First-principles data

With r²SCAN with HSE06 band edges, we obtain for an As atom occupying a Si lattice site in orthorhombic FeSi$_{2}$ (Cmce, #64) (16g site at (0.13, 0.23, 0.45)) a number of unpaired electrons per defect of charge +1 of 0.00 and a number of unpaired electrons per defect of charge 0 of 1.
Calculations on a Zr atom occupying a La lattice site in orthorhombic LaTa$_{3}$O$_{9}$ (Pnma, #62) with r²SCAN with HSE06 band edges (remark: further charges may be stable) yield a number of unpaired electrons per defect of charge +1 of 0.00 and a number of unpaired electrons per defect of charge 0 of 1.
With r²SCAN with HSE06 band edges, we obtain for Ca on La's site in LaMg2NbN4 (Pmn21) (remark: further charges may be stable) a number of unpaired electrons per defect of charge 0 of 1 and a number of unpaired electrons per defect of charge -1 of 0.00.
With r²SCAN with HSE06 band edges, we obtain for interstitial O in CeSiO4 (I41/amd) a number of unpaired electrons per defect of charge +2 of 0.00, a number of unpaired electrons per defect of charge +1 of 1, a number of unpaired electrons per defect of charge 0 of 0.00 and a number of unpaired electrons per defect of charge -2 of 0.00.